1. non-crystalline In-Zn oxide of metal composition In:Zn = 2:1, O atom (bonded to 2 In and 2 Zn; 3.68 Å from the defect) at an O vacancy (charge +2; the missing O was bonded to 3 In and 1 Zn; nearest metals Zn at 2.0 Å, In at 2.4 Å, In at 2.5 Å, In at 2.6 Å and In at 3.3 Å): r2SCAN (remark: not checked against measurements; a learned potential made the glass; without the cell's charged background, about 0.2 eV higher per unit of positive charge; with the core hole its sign may differ) initial-state O 1s core-level binding energy shift relative to the O average in the defect-free film 0.08 eV, initial-state O 1s core-level binding energy shift relative to the same atom in the defect-free structure -0.19 eV
2. CuAu-I ordered As2GaIn, Te–C defect pair (Te_{As}–C_{As}), In and Ga in alternate (001) planes (the real alloy is mostly random), charge 0, Cs symmetry, local vibrational mode: the highest of 3, mainly a stretch of Ga-C: RPBE at r²SCAN's lattice harmonic frequency calculated in the 64-atom host supercell with one k-point 577 cm^-1
3. aqueous cleavage of the Si-N bond of Si(OSi(OH)3)(OH)2-NHSiH3 (a cluster model of nitride with silica on it) by HO2⁻ (keeping its O-O bond), associative attack at 1 molar etchant, with 3 more water molecules included explicitly: r²SCAN-D4/SMD//B3LYP-D4 (remark: this method missed its lab check) G(reactant complex) − G(separated reactants) at 25 °C -30.0 kJ/mol, ΔG‡(TS1) vs. separated reactants (Si–O formation, 25 °C) 2.4 kJ/mol, relative free energy ΔG of the adduct IM1 at 25 °C (separated reactants taken as zero) -11.0 kJ/mol, ΔG‡(TS2, H transfer) measured from the separated reactants at 25 °C 7.2 kJ/mol, ΔG(separated reactants → adduct Int2) at 25 °C -17.6 kJ/mol, ΔG(separated reactants → Si-N cleavage TS3) at 25 °C -7.5 kJ/mol
4. cubic S3SeZn4 (No. 215), Nb incorporated on the Zn sublattice (Nb_{Zn}), alloy with ordered site occupancies: r2SCAN nearest-neighbour Nb–S distance, charge state +2 2.37 Å, off-center displacement of Nb (charge state +2) 0.05 Å, nearest-neighbour Nb–S distance, charge state +1 2.45 Å, off-center displacement of Nb (charge state +1) 0.04 Å, nearest-neighbour Nb–S distance, charge state 0 2.43 Å, off-center displacement of Nb (charge state 0) 0.34 Å
5. cubic Mo (No. 229), Cl_Mo + O_i defect complex, 108-site supercell, pair distance 2.36 Å, no shared host neighbors, O coordinated to 5 Mo: RPBE on rescaled r²SCAN geometries (remark: not checked against measurements; the interaction reaches far, so further shells and periodic images may matter) Eb (positive if bound) 1.817 eV
6. non-crystalline Ga-Zn oxide of metal composition Ga:Zn = 2:1, Ga atom (with a share of the trapped electrons; neighbours O at 1.86, 1.88 and 2.03 Å; nearest metal Ga at 2.39 Å; 1.89 Å from the defect) at an O vacancy (charge 0; the missing O was bonded to 3 Ga; nearest metals Ga at 1.4 Å, Ga at 1.9 Å, Ga at 2.7 Å, Zn at 3.2 Å and Ga at 3.5 Å): LAK on r²SCAN geometries (remark: such values missed their lab check; a learned potential made the glass; the sign means little, as η is near 1) quadrupole interaction constant C_Q of the ⁷¹Ga nucleus -32.2 MHz, η (EFG) 0.95
7. AlN(10-10) slab whose top Al atoms each carry one NH2 and whose top N atoms each carry one H, reaction N-AlMeCl* + NH2 → N-AlMe(NH2)* + Cl (ligand's substitution by a radical; following N-H* + AlMe2Cl → N-AlMeCl* + CH4; the grafted Al is bonded to one N and one NH2 of the surface), simulation cell of area 0.93 nm²: r²SCAN+rVV10 theoretical pre-reaction bandgap of the thin slab with surface states included 4.19 eV, theoretical band gap Eg of the thin slab with surface states at the transition-state geometry 1.64 eV, theoretical electronic gap of the thin slab model with its surface states following the reaction and release of any volatile product 4.16 eV
8. zinc-blende ZnS(110) slab bearing two intact H2S, one SH and one H for every three surface Zn atoms, band of the rock of SH2 bonded to Zn (mixed with the wag of SH2 bonded to Zn; the higher in wavenumber of 2 such; one mode per cell) at the reacting site after the step S-H* + HfCl4 → S-HfCl3* + HCl, simulation cell of 1.2 nm²: r²SCAN+rVV10 (remark: the product may have lower forms) contribution of the assigned motion to the band 53 %
9. amorphous indium gallium zinc oxide with an atomic ratio of In:Ga:Zn = 1:4:1, In atom (neighbours O at 2.09, 2.11, 2.15, 2.23 and 2.25 Å; nearest metal Zn at 3.19 Å; 4.91 Å from the defect) at an O vacancy holding one H (charge 0; as H on metal; the missing O was bonded to 1 In and 2 Ga; nearest metals Ga at 1.7 Å, Ga at 1.9 Å, In at 2.4 Å, Ga at 3.4 Å and Zn at 3.5 Å): HSE06 on r²SCAN geometries (remark: not checked against measurements; a learned potential made the glass; it may ionize in a larger cell; this method's Ga and In couplings were 30 to 70% too small in two measured radicals; the isotropic part lacks core polarization; this form is never the stable one in HSE06) ¹¹⁵In Fermi contact hyperfine coupling 208 MHz, A_min(¹¹⁵In) (hyperfine principal value of smallest magnitude) 204 MHz, second-strongest principal hyperfine coupling to the indium-115 nucleus 205 MHz, ¹¹⁵In A-tensor principal value (largest by absolute value) 214 MHz
10. Ge(100)-(2×1) slab with one OH at the same end of every dimer in a row and one H at the opposite end, F atom (bonded to Ge of the surface; F-surface Ge 1.80 Å) of reacted ClF3 (split into ClF (with no bond to the surface) and 2 × F (on Ge)), coverage 0.78 × 10¹⁴ cm⁻²: PBEsol ΔSCF on r²SCAN+rVV10 geometries (remark: other products may be lower) F 1s core ionization energy (relative to the vacuum level of the surface with no adsorbate, calibrated using one experimental peak) 689.33 eV
11. the gas-phase protolysis Ta(OH)3Cl2 + H2O → Ta(OH)4Cl + HCl: transition-state theory with Eckart tunneling on r²SCAN-D4//ωB97X-D3(BJ) (remark: the same calculation in ωB97M-V missed its lab check on rates) log10 k at 100 °C (high-pressure limit, k in cm³ molecule⁻¹ s⁻¹) -13.3, log10 k at 200 °C (high-pressure limit, k in cm³ molecule⁻¹ s⁻¹) -13.3, log10 k at 300 °C (high-pressure limit, k in cm³ molecule⁻¹ s⁻¹) -13.3, log10 k at 400 °C (high-pressure limit, k in cm³ molecule⁻¹ s⁻¹) -13.2
12. N-adsorbed Nb(110) (θ = 3.3 N/nm², initially adsorbate-free surface), cell area 0.92 nm²: r²SCAN+rVV10 (remark: this method missed its lab check on level shifts) E_vac − EF 4.39 eV, work function change relative to the unmodified surface -0.30 eV